Calculated properties

We ran a mean-field microkinetic model on r2SCAN+rVV10//rev-vdW-DF2 (worse than guessing on published processes) on thermal ALD of MoSi2 on Mo/Si-terminated tetragonal MoSi2(110) from MoI4, then SiH4 (doses: 10 Pa for 2 s then 100 Pa for 10 s, with 5 s purges) (remark: this model missed its lab check; growth from the precursor alone may be false; no growth of MoSi2; that may be false, as this functional puts deposition too far uphill) and found that its net growth per cycle (GPC) of Mo at 100 °C is 0.00 atoms/nm², its net growth per cycle (GPC) of Si at 100 °C is 0.00 atoms/nm², its net growth per cycle (GPC) of Mo at 200 °C is 0.00 atoms/nm², its net growth per cycle (GPC) of Si at 200 °C is 0.00 atoms/nm², its net growth per cycle (GPC) of Mo at 300 °C is 0.00 atoms/nm² and its net growth per cycle (GPC) of Si at 300 °C is 0.00 atoms/nm².